First-principles data

W deposition reaction WBr₅(g) + 5/3 (CH₃)₂NNH₂(g) → W(s) + 5/3 CH₃NCH₂(g) + 5/6 N₂(g) + 5 HBr(g) by ωB97M-V with measured sublimation enthalpies (remark: this method missed its lab check) => ΔH<sub>r</sub> at 298 K 0.05 eV
reaction Ru(tmm)(CO)3(g) + 4 O3(g) → Ru(s) + 5 CO2(g) + 2 CO(g) + 3 H2O(g), tmm: trimethylenemethane by ωB97M-V with measured sublimation enthalpies (remark: this method missed its lab check) => ΔH<sub>r</sub> at 298 K -33.67 eV